{"compound": "Na₅NiSO₂", "space_group": "No. 123", "system": "-2% (100) biaxial strain", "method": "GGA-PBE", "density of states within about 0.2 eV of the Fermi level [states/eV per atom]": 0.611, "spin polarisation near the Fermi level [%]": -100, "largest spin moment on one atom [μB]": 0.749}